Compound; Symmetry; System; Method; Remark; Result
Mg6SeS2Te3; P-62m, #189; -; DFT-LDA; doubtful: it includes the strain energy of another functional's geometry; ΔH_f -1.07 eV/atom
TaW intermetallic; Cmmm, #65; (0 1 0) facet, 13.9 Å film; DFT (r2SCAN); -; γ_surf 2.93 J/m^2
BePbAsP; R3m; -; PET-OMAD-S (machine-learned potential); -; average volume per atom 21.8 Å^3/atom
magnesium gallium aluminum oxide (Mg3GaAlO6); R3m, #160; Cl substituting for O (Cl_O) (site 4 of 6), 1 in 24; DFT (PBE); -; "lattice parameter along the a axis 3.285 angstrom; cell parameter along the c axis 41.14 angstrom; average distance from the dopant site to its 3 nearest neighbors 2.215 angstrom; volume change per atom 4.298 %"